Computed values

DFT (PBEsol) gives W diffusion along the Σ11 (113)[1-10] symmetric tilt grain boundary in bcc Mo (remark: the same calculation in r2SCAN missed its lab check) a segregation energy from its most stable site in bulk Mo (negative if bound) of 0.01 eV.
r2SCAN+rVV10 predicts that the reaction Zn-O-H* + ZnEt2 → Zn-O-ZnEt* + C2H6 (next cycle's ligand exchange; following O-H* + ZnMe2 → O-ZnMe* + CH4 and then O-ZnMe* + H2O → O-Zn(OH)* + CH4; the grafted Zn is bonded to one O and one OH of the surface) on α-cristobalite SiO₂(101) with a single-silanol surface concentration of 4.9 × 10¹⁴ cm⁻² (cell area 1.63 nm²) (remark: the reference surface relaxed to a lower form; charges from the smooth valence density) has a Bader charge of the reacting O atom at the transition state of -1.21 e, a Bader charge of the reacting H atom at the transition state of 0.43 e, a Bader charge of the reacting Zn atom at the transition state of 0.94 e and a Bader charge of the reacting C atom at the transition state of -0.37 e.
PBEsol on r2SCAN geometries predicts that a Ru atom occupying an Ir lattice site (RuIr) in intermetallic IrAl (space group Pm3̄m) (remark: not checked against measurements) has a solution energy (against bulk Ru and bulk Ir) of -0.25 eV.
r2SCAN meta-GGA gives a Pb atom occupying an Al lattice site (PbAl) in ordered Ga₀.₂₅Al₀.₇₅P (space group P4̄3m) (atomically ordered alloy) (remark: this charge state isn't settled) a distance from the Pb atom to its nearest neighbour, P (charge 0) of 2.64 Å and a displacement of the Pb atom from the lattice site (charge 0) of 0.01 Å.
r2SCAN-D4/SMD//B3LYP-D4 predicts that the aqueous oxidation of the Si-Si bond of Si(SiH3)2F-SiH3 (a cluster model of silicon) by peracetic acid with HF (3 further explicit waters, etchant at 1 mol/L, its parts already together, multistep oxidation) (remark: this method missed its lab check) has a Gibbs energy of the reactant complex relative to the separated reactants (25 °C) of 23.0 kJ/mol, a Gibbs energy of the intermediate relative to the separated reactants (adduct, 25 °C) of 39.0 kJ/mol, a Gibbs energy of the second transition state relative to the separated reactants (Si-O forms, Si-Si breaks, O-O breaks and 3 H transfers, 25 °C) of 38.9 kJ/mol and a Gibbs energy of the product complex relative to the separated reactants (25 °C) of -481.9 kJ/mol.
PBEsol ΔSCF on r2SCAN geometries gives a Mg atom occupying a Hf lattice site complexed with an Y atom occupying a Hf lattice site (MgHf–YHf) in m-HfO₂ (charge -1, atom: Y with 7 O at 2.17 to 2.85 Å, part of the defect) (remark: such values missed their lab check, which had only other elements) a core-level Y 3d binding-energy shift (relative to Y on Hf's site at charge -1) of 0.32 eV.
r2SCAN+rVV10 predicts that a single Co adatom on two layers of pseudomorphic Ag on Ru(0001) (remark: a lower site may have been missed; the added element's arrangement is assumed) has a distance to the nearest Ag atom (at the easiest hop's saddle) of 2.50 Å, a height above the clean surface's outermost atom (at the easiest hop's saddle) of 1.92 Å, a Bader charge (at the easiest hop's saddle) of 0.25 e and a magnitude of its Hirshfeld spin moment (at the easiest hop's saddle) of 2.12 μB.
HSE06 on r2SCAN geometries gives a Zn atom (with a share of the trapped electrons; neighbours O at 1.91 and 1.99 Å; nearest metal Zn at 2.43 Å; 1.3 Å from the defect) at an O vacancy (charge 0; the missing O was bonded to 1 In and 3 Zn; nearest metals Zn at 1.3 Å, Zn at 1.5 Å, Zn at 2.1 Å, In at 2.6 Å and In at 3.4 Å) in amorphous In-Zn oxide (In:Zn = 1:5) (remark: such values missed their lab check; a learned potential made the glass; includes a lasting rearrangement of the glass) a quadrupole coupling C_Q of ⁶⁷Zn of 46.2 MHz and a field-gradient asymmetry η of 0.45.
PBEsol ΔSCF on r2SCAN+rVV10 geometries predicts that an O atom (bonded to C and Ti; one of 2 alike) of intact adsorbed Ti(OiPr)4 on bare TiSi₂ (001) substrate (C54 phase) (adsorbed at an areal density of 0.64/nm²) (remark: its lab check passed, but had no case like this; the thin slab distorts; the surface is metastable, as it has a lower form) has a core-level O 1s binding energy (from the Fermi level, calibrated to one measured line) of 530.95 eV.
PBEsol ΔSCF on r2SCAN+rVV10 geometries predicts that a Cl atom (no bond to the surface; accepting 3 H bonds from O) of reacted HCl (split into Cl (with no bond to the surface) and H (on O)) on hydroxyl-covered α-Al₂O₃(0001) bearing 5.1 bridging and 5.1 terminal OH per nm² (adsorbed at an areal density of 0.73/nm²) (remark: not checked against measurements; other products may be lower) has a core-level Cl 2p3/2 binding-energy shift (relative to Cl bonded to H in gaseous HCl) of -3.02 eV.
PBEsol ΔSCF on r2SCAN+rVV10 geometries predicts that an O atom (in CO; bonded to C) of reacted Mo(CO)6 (split into C5MoO5 (on Pt) and CO (on Pt)) on clean (111) surface of platinum (adsorbed at an areal density of 0.94/nm²) (remark: its lab check passed, but had no case like this; other products may be lower) has a core-level O 1s binding energy (from the Fermi level, calibrated to one measured line) of 532.56 eV.
LC-ωPBE-D3(BJ)/SMD//B3LYP-D4 gives Si–N bond cleavage in the silicon nitride cluster model SiH(OH)₂-NHSiH₃ by F⁻ with NH₄⁺ in aqueous solution (microsolvated by 3 additional H2O, c(preassociated etchant) = 1 mol/L, associative path) (remark: this method missed its lab check; the change with temperature is unreliable; ωB97M-V's Si-N barriers are far below those from measured etch rates) a log10 of the Eyring rate per bond in s⁻¹ (80 °C, 1 mol/L of preassociated etchant) of 2.5.